First-principles data

* NaAuSe2 in P21/c, (010)-oriented surface, 16.7 Å film: HISS calculated lowest direct band-gap energy E_dir 1.020 eV
* GeGaSbSe in P3m1, sheet, 1 layer: LDA CBM depth below vacuum 4.2 eV
* HfTiS4 in C2/m: PET-MAD-S 1.6+D3(BJ) (machine-learned potential) formation energy per atom -1.7 eV/atom
* ZrRh3Ge2 in P63/mmc, (10-10)-oriented surface, 11.0 Å film: HSE (remark: doubtful: it includes the strain energy of another functional's geometry) surface energy per unit area 2.1 J m⁻²
* Hf5VRu4 in P4/mmm, (110)-oriented surface, 4.5 Å film: GGA-PBEsol (remark: not the ground state; doubtful) surface energy per unit area 2.2 J m⁻²
* Mg14MnBi in P-6m2: HSE12s near-Fermi-level density of states (DOS, window half-width ≈ 0.4 eV) 0.381 states/eV per atom, spin polarization P close to the Fermi level -10.31 %, largest on-site spin moment 4.789 μ_B
* K4Ta3NbO12 in R-3m, strontium replacing potassium (Sr_K) (site 1 of 2), 1 in 8: r²SCAN substitution energy E_sub -2.2 eV
* B20 FeSi, copper replacing silicon (Cu_Si), 1 in 16: HLE17 (remark: doubtful: the moment doesn't fit the electron count, so bands are partly filled on this k-mesh) net μ_spin per cell 20.58 μ_B, largest on-site spin moment 2.141 μ_B
* YAlC in Cmcm, (110)-oriented surface, 16.2 Å film: vdW-DF-cx near-Fermi-level density of states (DOS, window half-width ≈ 0.2 eV) 0.408 states/eV per atom
* NbWMo2C2 in P21, (001)-oriented surface, 12.1 Å film: r²SCAN work function φ 3.9 eV
* KHgSe, film, in (001) orientation,, about 7 Å thick (on the ordered crystal's own axes), with Rb for the outermost K: optB88-vdW CBM depth below vacuum 1.7 eV
* NbW2Mo3Co7 in R3m, neutral cobalt vacancy defect (Vac_Co) (next to 5 Co, 4 Mo and 3 W), 52-atom cell: r²SCAN near-Fermi-level density of states (DOS, window half-width ≈ 0.4 eV) 1.037 states/eV per atom, spin polarization P close to the Fermi level -21.00 %, net μ_spin per cell 42.29 μ_B, largest on-site spin moment 1.918 μ_B
* Pt5Pd in P4/mmm, neutral platinum vacancy defect (Vac_Pt) (site 3 of 3), 24-atom cell: HSE near-Fermi-level density of states (DOS, window half-width ≈ 0.4 eV) 1.121 states/eV per atom
* KBiSSe in R3m, (11-20)-oriented surface, 4.2 Å film: PET-OMAD-S+D3(BJ) (machine-learned potential) surface energy per unit area 0.5 J m⁻²
* SnZrBr6 in R-3, (11-20)-oriented surface, 10.2 Å film: HSE calculated E_gap 2.9 eV
* Ba2ScSnO6 in Fm-3m: HSE near-Fermi-level density of states (DOS, window half-width ≈ 0.4 eV) 0.595 states/eV per atom